DFT results

When the recoil ejection of Hf from the surface of a-HfO2, initially bare, with O swapped for 2 F at 0.8 nm⁻² (Hf given 19.77 eV along the outward surface normal, 5 Hf-O and 1 Hf-F bonds to the rest of the surface, Δz = 1.08 Å below the highest atom, 1.19 nm² cell, 0 K, single run) is calculated with r2SCAN molecular dynamics (remark: a learned potential made the glass), the angle of its flight from the normal (as the HfFO2 comes clear) is 25 degrees, the kinetic energy of its lateral motion (as the HfFO2 comes clear) is 0.41 eV, the kinetic energy of its rotation and vibration (as the HfFO2 comes clear) is 1.73 eV, the kinetic energy of the slab (as the HfFO2 comes clear) is 1.44 eV and the largest displacement in the slab (as the HfFO2 comes clear) is 0.74 Å.